{"formula": "ZnSnAs₂", "sg": "P4̄m2", "xc": "r2SCAN+rVV10", "mean on site force constant (Zn) [N/m]": 106, "mean on site force constant (Sn) [N/m]": 169, "mean on site force constant (As) [N/m]": 157}
{"formula": "ZnGa₂Te₂S₂", "sg": "P1", "case": "p-type transport", "xc": "HSE06 + SOC", "Seebeck coefficient at 600 K (doping 1e+18 per cm³) [μV/K]": 617, "Seebeck coefficient at 600 K (doping 1e+19 per cm³) [μV/K]": 419, "Seebeck coefficient at 600 K (doping 1e+20 per cm³) [μV/K]": 231, "Seebeck coefficient at 600 K (doping 1e+21 per cm³) [μV/K]": 92}
{"formula": "NaEr(SO₄)₂", "sg": "P2₁/m", "xc": "r2SCAN", "rms displacement at 298 K (Na, a) [Å]": 0.142, "rms displacement at 298 K (Na, b) [Å]": 0.099, "rms displacement at 298 K (Na, c) [Å]": 0.179, "rms displacement at 298 K (Er, a) [Å]": 0.085, "rms displacement at 298 K (Er, b) [Å]": 0.077, "rms displacement at 298 K (Er, c) [Å]": 0.090}
{"formula": "Au3O2(CO3)2", "sg": "P21/c", "xc": "r2SCAN", "mean on site force constant (Au) [N/m]": 369, "mean on site force constant (C) [N/m]": 839, "mean on site force constant (O) [N/m]": 358}
{"formula": "NaHF₂", "sg": "R3̄m", "case": "conduction electrons", "xc": "r2SCAN + SOC", "Seebeck coefficient at 300 K (doping 1e+18 per cm³) [μV/K]": -433, "Seebeck coefficient at 300 K (doping 1e+19 per cm³) [μV/K]": -240, "Seebeck coefficient at 300 K (doping 1e+20 per cm³) [μV/K]": -84}
{"formula": "CeS₂", "sg": "Pnma", "case": "T = 300 K", "xc": "r2SCAN", "lattice thermal conductivity [W/(m K)]": 2.7, "isotopically pure lattice thermal conductivity [W/(m K)]": 2.8, "lattice thermal conductivity in 100 nm grains [W/(m K)]": 2.0, "lattice thermal diffusivity [mm²/s]": 1.6, "isochoric heat capacity [MJ/(m³ K)]": 1.70, "heat capacity weighted anharmonic linewidth percent of frequency": 1.8}
{"formula": "LiBa2AlS4", "sg": "P21/m", "case": "holes", "xc": "HSE06 + SOC", "Seebeck coefficient at 600 K (doping 1e+18 per cm³) [μV/K]": 647, "Seebeck coefficient at 600 K (doping 1e+19 per cm³) [μV/K]": 449, "Seebeck coefficient at 600 K (doping 1e+20 per cm³) [μV/K]": 256, "Seebeck coefficient at 600 K (doping 1e+21 per cm³) [μV/K]": 90}
{"formula": "cubic RbNiF₃", "xc": "r2SCAN+U and HSE06", "strongest infrared line [cm-1]": 388, "strongest infrared line's intensity [km/mol]": 498, "total infrared intensity [km/mol]": 1011, "highest polar longitudinal frequency [cm-1]": 474}
{"formula": "beta-B₆O", "xc": "r2SCAN", "rms displacement along one axis at 298 K (B) [Å]": 0.054, "rms displacement along one axis at 298 K (O) [Å]": 0.055}
{"formula": "GeSbSe", "sg": "Pnna", "xc": "r2SCAN and r2SCAN+rVV10", "electronic permittivity": 10.3, "ionic permittivity": 3.08, "refractive index": 3.21, "birefringence": 0.307, "reflectance below the gap": 0.275, "electronic polarisability [Å³ per formula unit]": 16.1}
{"formula": "pyrochlore-type In₂Si₂O₇", "case": "p-type transport", "xc": "HSE06 + SOC", "Seebeck coefficient at 900 K (doping 1e+18 per cm³) [μV/K]": 848, "Seebeck coefficient at 900 K (doping 1e+19 per cm³) [μV/K]": 650, "Seebeck coefficient at 900 K (doping 1e+20 per cm³) [μV/K]": 451, "Seebeck coefficient at 900 K (doping 1e+21 per cm³) [μV/K]": 251}
{"formula": "BaY2O4", "sg": "Cmcm", "case": "at 300 K", "xc": "r2SCAN", "median free path (heat carriers) [nm]": 34, "median speed (heat carriers) [km/s]": 3.0, "median lifetime (heat carriers) [ps]": 11}
{"formula": "Sr₆BiFe(BO₃)₆", "sg": "R3̄", "xc": "r2SCAN+U", "rms displacement along one axis at 0 K (Sr) [Å]": 0.041, "rms displacement along one axis at 0 K (Bi) [Å]": 0.031, "rms displacement along one axis at 0 K (Fe) [Å]": 0.039, "rms displacement along one axis at 0 K (B) [Å]": 0.053, "rms displacement along one axis at 0 K (O) [Å]": 0.061}
{"formula": "LiGaGeO4", "sg": "R-3", "xc": "r2SCAN", "rms displacement at 298 K (Li, c) [Å]": 0.100, "rms displacement at 298 K (Li, perpendicular to c) [Å]": 0.111, "rms displacement at 298 K (Ga, c) [Å]": 0.074, "rms displacement at 298 K (Ga, perpendicular to c) [Å]": 0.083, "rms displacement at 298 K (Ge, c) [Å]": 0.070, "rms displacement at 298 K (Ge, perpendicular to c) [Å]": 0.077}
{"formula": "Ag₂HgGeTe₃Se", "sg": "Cm", "xc": "HSE06 + SOC", "undoped conductivity over relaxation time (300 K) [×10¹⁸ per Ω m s]": 0.00044, "undoped conductivity over relaxation time (600 K) [×10¹⁸ per Ω m s]": 0.052, "undoped conductivity over relaxation time (900 K) [×10¹⁸ per Ω m s]": 0.37}
{"formula": "BaAg₂SnS₄", "sg": "I222", "case": "T = 300 K", "xc": "r2SCAN", "frequency below which heat is carried (50%) [cm-1]": 23, "frequency below which heat is carried (90%) [cm-1]": 106}
{"formula": "Gd₂V₂O₇", "sg": "C2", "xc": "r2SCAN+U and HSE06", "remark": "has imaginary modes", "electronic permittivity": 4.34, "refractive index": 2.08, "birefringence": 0.238, "reflectance below the gap": 0.124, "electronic polarisability [Å³ per formula unit]": 20.6, "highest polar longitudinal frequency [cm-1]": 851}
{"formula": "DyMgIn", "sg": "P6̄2m", "xc": "r2SCAN", "superconducting temperature at other mu star without 4f moments (0.10) [K]": 0.00, "superconducting temperature at other mu star without 4f moments (0.16) [K]": 0.00}
{"formula": "La₂NTeF", "sg": "I4̄m2", "xc": "r2SCAN", "remark": "signs depend on the cell's orientation", "Pockels coefficient (r51) [pm/V]": -13.2, "Pockels coefficient (r13) [pm/V]": -3.10}
{"formula": "wurtzite GaAs", "xc": "r2SCAN", "mean linear thermal expansion (1000 K) [ppm/K]": 7.2, "mean linear thermal expansion (1300 K) [ppm/K]": 7.2}
{"formula": "Hf2SnC MAX phase", "sg": "P63/mmc", "case": "Hf 4f core level, reference: hafnium, in space group 194", "xc": "r2SCAN", "binding energy from the Fermi level [eV]": 14.41, "binding energy shift [eV]": 0.21, "initial state part of the shift [eV]": 0.03, "screening part of the shift [eV]": 0.18}
{"formula": "Ba2InAlSe5", "sg": "Cmc21", "xc": "r2SCAN+rVV10", "isochoric specific heat at 298 K [J/(g K)]": 0.264}
{"formula": "Cu₅Si", "sg": "Cmmm", "xc": "r2SCAN", "vibrational free energy (50 K) [meV/atom]": 33, "vibrational free energy (100 K) [meV/atom]": 30, "vibrational free energy (200 K) [meV/atom]": 14, "vibrational free energy (298 K) [meV/atom]": -14, "vibrational free energy (600 K) [meV/atom]": -140, "vibrational free energy (1000 K) [meV/atom]": -367}
{"formula": "FrK₂Au₃Bi₂", "sg": "R3̄m", "xc": "r2SCAN+rVV10", "highest phonon frequency [cm-1]": 167, "highest longitudinal phonon frequency at gamma [cm-1]": 167, "mean phonon frequency [cm-1]": 73, "Debye temperature of the mean phonon frequency [K]": 140, "widest phonon gap [cm-1]": 18, "zero point energy [meV/atom]": 13.5}